DFT results

We ran PBEsol on the (100) surface of SmCoSb2 in P4/nmm (4.3 Å film) and found that its density of states within about 0.2 eV of the Fermi level is 2.857 states/eV per atom, its spin polarisation near the Fermi level is 82.66 % and its largest spin moment on one atom is 5.486 μB.